First-principles data

[r2SCAN] SrRuO3 (R-3c), (0001) surface, ending in Ru over SrO3: work function = 4.08 eV; vs experimental value: SrRuO3 (perovskite, Pnma): work function 5.2 eV
[r2SCAN] DyNi2Ge2 (I4/mmm), (101) surface, ending in half a plane of Dy over Ni: work function = 3.56 eV
[r2SCAN] EuCo2Al9(10-10) slab (P6/mmm), top layer 2 Al, then Co: work function = 4.13 eV
[r2SCAN] IrSbP (P21/c), (100) surface, ending in Sb over Ir: work function = 5.09 eV
[r2SCAN] YIrSn(210) slab (Pnma), top layer Ir, then Y: work function = 3.79 eV
[r2SCAN] Sc4RuPt3(100) slab (P4/mmm), top layer 4 Sc, then RuPt3: work function = 3.57 eV
[r2SCAN] Ti3P-type La3Ge(001) slab, top layer La (out of LaGe), then Ge: work function = 2.89 eV
[r²SCAN+rVV10] Cu2CdIn2Se5 (Cm), (100) surface, ending in CuSe over InSe: work function = 5.56 eV